First-principles data

hybrid DFT (HSE06) predicts that CsSn$_{2}$GeSb$_{3}$ (Pnma) has a calculated band gap of 0.97 eV.

DFT (r2SCAN) gives MgCd3Se4 (P-43m) a volume of 28.2 Å³ per atom.

DFT (r2SCAN) predicts that ScZrTiB$_{6}$ (P6mm) has a net moment of 0.00 μB per atom.

DFT (r2SCAN) predicts that the SrNiH$_{3}$ (10$\bar{1}$2) surface (P6$_{3}$/mmc) (no spin) has a work function of 2.29 eV.

Experimentally, PtS (P42/mmc) has a density of 10.06 g/cm³ and a cohesive energy of 4.83 eV per atom. DFT (r2SCAN) predicts that PtS (P42/m) has a density of 10.96 g/cm³, an energy above competing phases of 36 meV/atom and a cohesive energy of 4.83 eV/atom.

r2SCAN+U gives La3Ga3Cr2O12 (Ia-3d) a shear modulus of 77 GPa and a Young's modulus of 200 GPa.

DFT (r2SCAN) gives W$_{3}$Ge (Pm$\bar{3}$n) a bulk modulus of 283 GPa.

ensemble Monte Carlo (on r2SCAN's valleys corrected by HSE06) gives Sr$_{2}$SnO$_{4}$ (Cmce) (remark: with imaginary phonons left out) a fall of the electrons' velocity between the field of its maximum and twice that field of 25 %, a maximum drift velocity of electrons of 1.88 10⁷ cm/s, a field at which electrons reach 90% of their maximum velocity of 480 kV/cm, an electron mobility along the field by Monte Carlo of 76 cm²/(V s), a field at the electrons' peak velocity of 660 kV/cm and a mean energy of electrons at 100 kV/cm of 0.046 eV.

DFT (r2SCAN) gives Tl$_{2}$GeTa$_{2}$O$_{4}$(BO$_{4}$)(AsO$_{4}$) (P2$_{1}$2$_{1}$2$_{1}$) a volume of 13.8 Å³ per atom.

DFT (r2SCAN) gives K$_{3}$LiGeO$_{4}$ (Pbca) an energy of formation of -1.87 eV per atom.

DFT (r2SCAN) gives HfMn$_{2}$Co$_{3}$Sb$_{3}$ (Imm2) an energy of formation of -0.30 eV per atom.

an independent-particle absorption spectrum (r2SCAN, shifted to HSE06's gap) predicts that BaLa$_{2}$NbN$_{4}$F (I4/mcm) has a calculated height of the onset of absorption above the band gap of 0.75 eV, a birefringence at 589 nm of 0.249 and a refractive index at 589 nm of 2.75.